crystal; symmetry; system; functional; result; expt.
KBaCu4S4; Cmmm, No. 65; -; r2SCAN meta-GGA; net magnetic moment 0.00 μB/atom; -
Li5W7Si4N18; P3m1, No. 156; -; r2SCAN meta-GGA; volume 10.0 Å³/atom; -
CsY2AuO4; P-3m1; -; HSE06 hybrid DFT; calculated band gap 3.02 eV; -
Zn14InGa3O20; P2/m, No. 10; -; DFT (PBEsol); volume 11.6 Å³/atom; -
LaAl3; P63/mmc, No. 194; -; r2SCAN meta-GGA; bulk modulus 73 GPa; -
PaAl3(211) surface; Pm-3m, No. 221; -; r2SCAN meta-GGA; work function 3.64 eV; -
PtSbSe; P213, No. 198; -; r2SCAN meta-GGA; formation energy -0.47 eV/atom; -
Sr6Ce2O9; Cmcm, No. 63; -; r2SCAN meta-GGA; "density 5.44 g/cm³; energy above competing phases 28 meV/atom; cohesive energy 5.75 eV/atom"; -
GaAl5O9; P-3, No. 147; -; r2SCAN meta-GGA; "shear modulus 152 GPa; Young's modulus 379 GPa"; -
Ra2InSb2F; P212121, No. 19; -; r²SCAN+rVV10; formation energy -1.71 eV/atom; -
LaC2; I4/mcm; -; r2SCAN meta-GGA; formation energy 0.11 eV/atom; LaC2 (I4/mmm): formation enthalpy -17 kcal/mol (298 K)
Y2OsPtAl2; Pmc21; (021) surface; r2SCAN meta-GGA; surface energy 1.50 J/m2; -
Sc3AlO6; R-3, No. 148; Vac_O[0] defect, under oxygen-rich conditions; r2SCAN meta-GGA; formation energy 7.01 eV; -
Th3Os4Si4; Immm, No. 71; -; r2SCAN meta-GGA; "shear modulus 59 GPa; Young's modulus 159 GPa"; -
CsMgBi; Cmcm, No. 63; -; HSE06 hybrid DFT; calculated band gap 0.82 eV; -
Ir2Cu3; P4/nmm, No. 129; -; r2SCAN meta-GGA; "shear modulus 108 GPa; Young's modulus 279 GPa"; -
Al16Ti7OsO40; Pmm2, No. 25; -; HSE06 hybrid DFT; volume 10.2 Å³/atom; -
NaLaMgTeO6; Pc, No. 7; -; r2SCAN meta-GGA; net magnetic moment 0.00 μB/atom; -
BaPtBi; P-6m2, No. 187; Vac_Ba[0] defect, under barium-rich conditions; r2SCAN meta-GGA; formation energy 4.18 eV; -
Cs2K2ZnIn2As4; Pccm, No. 49; -; r2SCAN meta-GGA; formation energy -0.57 eV/atom; -
Sr9Bi2Te6; Cmcm; -; r²SCAN+rVV10; calculated band gap 1.16 eV; -
ScZr2TlB5; P-3m1; -; r2SCAN meta-GGA; "density 7.19 g/cm³; energy above competing phases 45 meV/atom; cohesive energy 6.24 eV/atom; states at Fermi level 0.29 per eV per atom"; -
Ba3Ir2O9; P63/mmc, No. 194; -; r2SCAN meta-GGA; "largest atomic moment 0.97 μB; magnetisation 0.00 T"; -
La2ScZrSnSiN; C2/m, No. 12; -; r2SCAN meta-GGA; volume 23.5 Å³/atom; -